{"formula": "gas-phase dissociative ionization e⁻ + Si(vinyl)Cl3 → SiCl3 + C2H3⁺ + 2 e⁻", "xc": "CCSD(T)//ωB97X-D3(BJ)", "remark": "not checked against measurements", "0 K thermochemical threshold energy [eV]": 12.95}
{"formula": "amorphous oxide of Ga and Zn in the atomic ratio 2:1", "case": "Ga atom (with a share of the trapped electrons; neighbours O at 1.88, 1.89 and 1.90 Å; nearest metal Ga at 2.42 Å; 3.06 Å from the defect) at an O vacancy holding one H (charge -1; as H on metal; the missing O was bonded to 3 Ga; nearest metals Ga at 1.8 Å, Ga at 2.4 Å, Ga at 2.5 Å, Ga at 2.6 Å and Zn at 3.0 Å)", "xc": "r²SCAN", "remark": "a learned potential made the glass; metals trap two of the electrons, and in HSE06 such forms are almost never as stable as charge +1", "defect-induced increase in the s-electron population of the atom's sphere": 0.07}
{"formula": "θ-TaN", "case": "Cr substitutional on Ta (Cr_Ta)", "xc": "GGA-PBEsol", "remark": "not checked against measurements", "ΔE_f at a hydrostatic volume change ΔV/V_0 = -1.5% [meV]": -167, "ΔE_f at a hydrostatic volume change ΔV/V_0 = +1.5% [meV]": 156, "formation energy shift under -2% in-plane biaxial strain on (001) [meV]": -301, "formation energy shift under +2% in-plane biaxial strain on (001) [meV]": 220, "formation energy relative to the unstrained crystal at -1% strain under [100] uniaxial stress [meV]": -46, "formation energy relative to the unstrained crystal at +1% strain under [100] uniaxial stress [meV]": 46}
{"formula": "low-density a-InGaZnO4 model with ρ = 5.53 g·cm⁻³", "case": "O atom (bonded to 1 In, 1 Ga and 1 Zn; 3.83 Å from the defect) at interstitial H (charge -1; as a hydroxyl; nearest metals Ga at 2.3 Å, Ga at 2.4 Å, Ga at 3.0 Å, Ga at 3.0 Å and Ga at 3.1 Å)", "xc": "HSE06 on r²SCAN geometries", "remark": "such values missed their lab check; a learned potential made the glass; metals trap two of the electrons, and in HSE06 such forms are almost never as stable as charge +1; includes a lasting rearrangement of the glass", "electric quadrupole coupling constant C_Q of the O-17 nucleus [MHz]": -5.10}
{"formula": "polar orthorhombic (Pca21) Hf0.5Zr0.5O2 with Te on 12.5% of the cation sites", "case": "stress-free, one quasi-random Hf14Zr14Te4O64 cell, lowest unconstrained path found for polarization reversal in 32 formula units", "xc": "DFT-LDA", "remark": "not checked against measurements", "ferroelectric switching barrier [meV per formula unit]": 58.2}
{"formula": "reaction SnH3(SiH3)(g) + e⁻ → SnH2(SiH3)⁻(g) + H(g)", "xc": "r²SCAN-D4//ωB97X-D3(BJ)", "remark": "not checked against measurements", "0 K thermochemical threshold energy [eV]": 0.90}
{"formula": "SiH2(NEt2)2 adsorbed on hydroxylated α-Al2O3(0001), with 15.3 bridging OH per nm²", "case": "coverage 0.73 per nm², intact", "xc": "r²SCAN+rVV10", "surface distortion energy [eV]": 0.01, "molecular deformation energy on adsorption [eV]": 0.08, "interaction term of the adsorption energy, with adsorbate and surface in their deformed geometries [eV]": -0.92, "non-local dispersion part of the adsorption energy [eV]": -0.59}
{"formula": "F_O in amorphous In-Ga-Zn-O (In:Ga:Zn = 1:2:1)", "case": "Fermi energy set to the CBM, with respect to ½F2 and ½O2", "xc": "DD-PBE0", "remark": "a learned potential made the glass; not checked against measurements; some of its traps are shallow in r2SCAN, and may ionise in a larger cell", "σ(E_f) over sites, q = -1 [eV]": 0.35}
{"formula": "the reaction cyclo[CH(SiCl)CHCHCHCH]* → (Cp)* + SiCl* on Si-terminated TaSi2(10-12)", "xc": "harmonic transition-state theory on r²SCAN+rVV10//rev-vdW-DF2", "remark": "the same calculation in rev-vdW-DF2 missed its lab check on barriers", "log10 k_fwd (s⁻¹) at 200 °C": 5.7, "log10 k_fwd (s⁻¹) at 300 °C": 7.2, "log10 k_fwd (s⁻¹) at 400 °C": 8.2, "log10 k_b (s⁻¹ per site, unit coverages) at 300 °C": 4.7}
{"formula": "Hf on Mo's site beside a vacancy of S in free-standing monolayer 2H-MoS2", "xc": "rev-vdW-DF2", "remark": "not checked against measurements", "E_bind for neutral pair from neutral constituents (positive = bound) [eV]": 0.20}
{"formula": "tetragonal (P42/nmc) HfO2:Ca with Ca at a cation-site fraction of 3.12% and compensating V_O at an O-site fraction of 1.56%", "case": "epitaxially strained to the (111) plane of the polar phase at -1% biaxial strain, in its own lowest-energy orientation, single Hf31CaO63 SQS", "xc": "HSE06 on r²SCAN+rVV10 geometries", "remark": "not checked against measurements; the tetragonal cell is distorted, and is tetragonal only on average", "offset of the highest occupied level from that of the polar Pca2_1 film, aligned at the anions [eV]": 0.02, "conduction-band offset relative to the polar Pca21 film (anion-aligned) [eV]": 0.73}
{"formula": "Lu-doped wurtzite GaN with Lu on 16.7% of cation sites", "case": "zero stress, one Ga40Lu8N48 SQS supercell, coherent switching path through the planar layered-hexagonal structure", "xc": "r²SCAN", "remark": "the same calculation in r2SCAN+rVV10 missed its lab check; real films switch at far lower fields", "theoretical intrinsic coercivity from the steepest slope of the polarization-reversal path, forward [MV/cm]": 31.3, "intrinsic E_c from the steepest slope of the path (backward) [MV/cm]": 31.1}
{"formula": "gaseous MoCp(OH)", "case": "name: (cyclopentadienyl)(hydroxo)molybdenum", "xc": "ωB97M-V//ωB97X-D3(BJ)", "remark": "not checked against measurements", "vertical ionization energy [eV]": 6.34, "adiabatic ionization energy [eV]": 6.19, "E(neutral) − E(anion) with both at the neutral equilibrium geometry [eV]": 0.25, "electron affinity (adiabatic) [eV]": 0.32, "vertical electron detachment energy of the anion [eV]": 0.31}
{"formula": "C2H4_ads on molybdenum (111)", "xc": "detailed balance with unit sticking on RPBE//rev-vdW-DF2", "remark": "the same calculation in rev-vdW-DF2 missed its lab check on binding energies", "log10 k_des (s⁻¹) at 200 °C": 8.1, "log10 k_des (s⁻¹) at 300 °C": 9.6, "log10 k_des (s⁻¹) at 400 °C": 10.6}
{"formula": "Ga(iPr)3 adsorbed on bare Cu(111)", "case": "coverage 0.67 per nm², reacted: split into GaC6H14 (on Cu) and C3H7 (on Cu), 1 Ga-C bond opened", "xc": "rev-vdW-DF2", "remark": "the same calculation in r2SCAN+rVV10 missed its lab check; other products may be lower", "reactive chemisorption energy, gas-phase reference (negative = exothermic) [eV]": -1.35}
{"formula": "an adlayer of CO on Co(0001)", "case": "0.85 nm² cell", "xc": "rev-vdW-DF2", "surface work function at 9.4 adsorbates/nm² [eV]": 7.07, "layer-averaged Bader charge of the adsorbates at a surface density of 9.4 nm⁻² [e]": -0.37, "surface work function at 10.6 adsorbates/nm² [eV]": 7.05, "layer-averaged Bader charge of the adsorbates at a surface density of 10.6 nm⁻² [e]": -0.33, "surface work function at 11.8 adsorbates/nm² [eV]": 7.13, "layer-averaged Bader charge of the adsorbates at a surface density of 11.8 nm⁻² [e]": -0.30}
{"formula": "Si(100)-(2×1), with one NH2 and one H on each dimer, and every NH2 on the same side of the row", "case": "reaction BuSH → SBu* + H* (by S-H scission, opening one of the surface's Si-Si bonds; BuSH = butanethiol), 1.18 nm² cell", "xc": "HSE06-D3(BJ)//r²SCAN+rVV10", "remark": "r2SCAN+rVV10 missed its lab check on barriers", "activation barrier relative to the adsorbed state [eV]": 1.55, "transition-state energy relative to the separated reactants [eV]": 0.94}
{"formula": "gaseous CoF4⁺", "case": "septet, cation of: cobalt tetrafluoride", "xc": "ωB97M-V//ωB97X-D3(BJ)", "remark": "a ground state's spin is unsure", "electronic energy of the singlet relative to the septet [eV]": 0.17}
{"formula": "methylated amorphous SiO2 as a model for SiOCH, with 2.8 Si–CH3 nm⁻² and 1.4 OH nm⁻²", "case": "reaction O-H* + MoO2Cl2 → O-MoO2Cl* + HCl at a full inhibitor layer of trimethoxy(propyl)silane (bound by Si(nPr)(OMe)3 + H* → SiC5H13O2* + CH4O; 0.7 per nm²), lateral cell area 1.45 nm², under 10 Pa of gas", "xc": "transition-state theory on HSE06-D3(BJ)//r²SCAN+rVV10", "remark": "not checked against measurements; one patch of a glass that a learned potential made; the slab may have a lower form; with estimated vibrations", "activation energy of the reaction from the adsorbed state, from the local Arrhenius slope at 400 °C [eV]": 1.04, "log10(k/s⁻¹) from the adsorbed state at 400 °C": 5.5, "log10 of the back-reaction rate constant in s⁻¹ at 400 °C": 7.5, "log10 of the reaction probability per surface collision at 400 °C": -8.8}
{"formula": "(50-51)[1-210] symmetric tilt grain boundary of hcp Ru", "xc": "r²SCAN", "remark": "this method missed its lab check", "grain boundary energy per unit area [J m-2]": 1.69, "excess volume per unit area [angstrom]": 0.22}
{"formula": "wurtzite ZnO", "case": "Li substitutional on Zn (Li_Zn), defect charge of -1", "xc": "r²SCAN", "⟨q_Bader⟩ over 4 O atoms at 2.0 Å from the defect centre [e]": -1.29, "⟨q_Bader⟩ over 2 Zn atoms at 3.1 Å from the defect centre [e]": 1.27, "⟨q_Bader⟩ over 10 Zn atoms at 3.2 Å from the defect centre [e]": 1.27}
{"formula": "splitting of a free CH2ClBr molecule into neutral CH2Br and Cl fragments", "xc": "ωB97M-V//ωB97X-D3(BJ)", "remark": "not checked against measurements", "bond dissociation energy D_0 [eV]": 3.40}
{"formula": "amorphous WO3 with 4.1 OH per nm² (a model of tungsten's native oxide)", "case": "reaction O-H* + Mo(NtBu)2(NMe2)2 → O-Mo(NtBu)(NHtBu)(NMe2)2* (Mo(NtBu)2(NMe2)2 = bis(tert-butylimido)bis(dimethylamido)molybdenum), 1.46 nm² cell", "xc": "HSE06-D3(BJ)//r²SCAN+rVV10", "remark": "not checked against measurements; one patch of a glass that a learned potential made", "reaction energy from the separated reactants to the adsorbed products [eV]": -2.03}
{"formula": "hexagonal La2O3", "sg": "#164", "case": "O self-interstitial (O_i), charge 0, on the O site with 6 La at 2.73 Å, atom: O with 1 O at 1.46 Å and 4 La at 2.45 to 3.14 Å, part of the defect", "xc": "r²SCAN", "ground-state partial charge on oxygen from Bader analysis [e]": -0.76}